| Crystal | Space group | Case | Method | Remark | Result | lab value |
|---|---|---|---|---|---|---|
| Y₆InSnC₂ | Fm3̄m | - | WC | - | volume 22.8 Å³/atom | - |
| K₂SnCl₂I₄ | C2/m | - | r2SCAN | doubtful | mean electronic relative permittivity 3.614; long-wavelength refractive index (mean over directions) 1.901 | - |
| CsZn4P2As | P4/mmm | - | PBEsol+SOC | doubtful: differences from other cells or methods may come from unequal k-meshes, smearings or other settings; without LO-TO splitting | highest zone-center phonon frequency 307 cm-1 | - |
| Cs₃AuO | Pm3̄m | - | TASK | - | calculated band gap 1.22 eV | - |
| ordered BeSnP₀.₅As₁.₅ | C2 | - | HSE06 | - | volume 21.5 Å³/atom | - |
| wurtzite InSb | P6₃mc | ε_biax = -4.5% in the (0001) plane | HSE06 | - | calculated band gap 0.34 eV | unstrained InSb (cubic, F-43m): band gap = 0.18 eV (300 K) |
| SrCaNCl | R3m | - | r2SCAN+D4 | - | volume 20.7 Å³/atom | - |
| BaSr2Zn | P4mm | - | PBEsol | - | phonon-limited resistivity at 300 K 48.8 μΩ cm | - |
| ScNb3Zr2 | P-62m | on the lattice of ScHf3Zr2 | r2SCAN | - | lowest optical phonon at the zone centre (negative if imaginary) -35.54 cm⁻¹ | - |
| SrZrNi2 | P4/mmm | - | HSE06 | without LO-TO splitting | highest zone-center phonon frequency 200 cm-1 | - |
| Ba2Sr2Ti2Se5S3 | P1 | - | MACE-MPA-0 (machine-learned potential) | - | volume 30.8 Å³/atom | - |
| AcLuO2Se | C2/m | - | MACE-MPA-0+D3(BJ) (machine-learned potential) | - | formation energy -3.18 eV/atom | - |
| Li₂CdSiS₂Te₂ | Fmm2 | - | TASK | - | mean electron effective mass 0.32 m_e | - |
| Ti₄Pt | R3̄m | keeping the V₄Pt lattice | PET-OMat-S (machine-learned potential) | without LO-TO splitting | highest zone-center phonon frequency 322 cm-1 | - |
| ordered TiTa₀.₅Nb₀.₅Cu₄ | C2/m | - | r2SCAN | without LO-TO splitting | highest zone-center phonon frequency 308 cm-1 | - |
| W₃Te₄S₂ | P1 | - | rVV10 | - | bulk modulus 42 GPa | - |
| CuZnInSe₃ | Cm | - | PBEsol | - | lowest optical phonon at the zone centre (negative if imaginary) 52.08 cm⁻¹ | - |
| MgScZnSn | F4̄3m | - | PBEsol | - | calculated band gap 0.00 eV | - |
| Na₂GaF₅ | P4/mmm | - | HSE06 | - | lowest optical phonon at the zone centre (negative if imaginary) -118.4 cm⁻¹ | - |
| SrAg₃Ga₂ | P6/mmm | - | HSE06 | - | lowest optical phonon at the zone centre (negative if imaginary) 58.01 cm⁻¹ | - |
| ordered AlP₀.₅Sb₀.₅ | P3m1 | ε_biax = +1% in the (0001) plane | PBEsol | - | calculated smallest direct gap 0.204 eV | - |
| GaAlAsSb | Pmm2 | -1.5% biaxial strain in the (001) plane, other dimensions held | HSE06 | - | calculated band gap 0.87 eV | - |
| RhCoP | F-43m | - | PBEsol+DMFT | - | largest lasting moment of a d shell in the paramagnet 0.124 μB; largest instantaneous moment of a d shell 1.392 μB; mass enhancement of the quasiparticles 1.297 | - |
| Pt2ZrTiS4Se4 | C2/m | - | HSE06+D3(BJ) | - | calculated smallest direct gap 0.843 eV; hole mass (harmonic mean over directions) 0.288 m_e | - |